Calculated properties

formula & case & method & remark & result \\
\hline
clean Si(001)-2x1 & reaction GeH3SiH3(g) → GeH3* + SiH3* (dissociative adsorption; the two halves go to opposite ends of two neighbouring dimers) at whichever two nearby dimer atoms give the lowest path (bare Si and bare Si), cell cross-section 2.36 nm² parallel to the surface & transition-state theory on r2SCAN+rVV10 & this method missed its lab check on barriers; other bonds change too & log10 of the rate in s⁻¹ per unoccupied site for gas-phase reactant at 1 Torr crossing the barrier at 400 °C 3.2; log10 of the rate in s⁻¹ per unoccupied site for gas-phase reactant at 1 Torr crossing the barrier at 600 °C 2.9; log10 of the rate in s⁻¹ per unoccupied site for gas-phase reactant at 1 Torr crossing the barrier at 800 °C 2.8; log10 of the rate in s⁻¹ per unoccupied site for gas-phase reactant at 1 Torr crossing the barrier at 1000 °C 2.7; log10 k (s⁻¹) for barrier crossing from the adsorbed state, 400 °C 9.5; log10 k (s⁻¹) for barrier crossing from the adsorbed state, 600 °C 10.2 \\
amorphous SiO$_2$ surface with an OH density of 4.1 nm⁻² & etch step (*O)3Si(OH) + HCl(g) → (*O)3SiCl + H2O(g) (HCl replacing OH), four-coordinate silicon site, initial bond distances to oxygen 1.59, 1.61, 1.64 and 1.65 Å, 1.45 nm² cell & transition-state theory on ωB97M-V//r2SCAN+rVV10 with a CCSD(T) cluster correction & r2SCAN+rVV10 missed its lab check on barriers; a lower path may exist; one patch of a glass that a learned potential made; one site of one small amorphous model; the surface is metastable, as it has a lower form & base-10 logarithm of the forward rate per unoccupied site in s⁻¹, from the gas at 1 Torr, 25 °C -16.5; base-10 logarithm of the forward rate per unoccupied site in s⁻¹, from the gas at 1 Torr, 250 °C -8.3; base-10 logarithm of the forward rate per unoccupied site in s⁻¹, from the gas at 1 Torr, 600 °C -3.9; log10 k (k in s⁻¹) at 25 °C, starting from the adsorbed state -12.5; log10 k (k in s⁻¹) at 250 °C, starting from the adsorbed state -1.7; log10 k (k in s⁻¹) at 600 °C, starting from the adsorbed state 4.0 \\